{"formula": "InGaZnO4 (amorphous)", "case": "In atom (neighbours O at 2.08, 2.09, 2.17, 2.22, 2.25 and 2.29 Å; nearest metal Zn at 3.13 Å; 5.13 Å from the defect) at interstitial H (charge 0; as H on metal; nearest metals Zn at 1.7 Å, Zn at 1.7 Å, Ga at 3.1 Å, Ga at 3.2 Å and Zn at 3.4 Å)", "xc": "r²SCAN", "remark": "a learned potential made the glass; the structure isn't a minimum in HSE06; this form is never the stable one in HSE06", "s-projected atomic spin population (PAW sphere) [electrons]": -0.001, "p component of the local spin magnetization in the PAW sphere [electrons]": -0.001, "d component of the site-projected spin magnetisation (PAW sphere) [electrons]": 0.001}
{"formula": "alpha-quartz SiO2", "sg": "No. 154", "case": "interstitial iron, net spin 4 μB at charge 0 and 3 μB at charge -1", "xc": "r²SCAN", "remark": "the spin is unsure; one vibration describes it poorly; such values missed their lab check", "SHR in charge state 0, from the geometry of charge state -1": 42, "1D effective phonon energy ħΩ, charge 0, 0/-1 CCD [meV]": 31, "SHR in charge state -1, from the geometry of charge state 0": 26, "1D effective phonon energy ħΩ, charge -1, 0/-1 CCD [meV]": 33, "PL FWHM (0 K, hole capture, initial charge -1) [eV]": 0.51}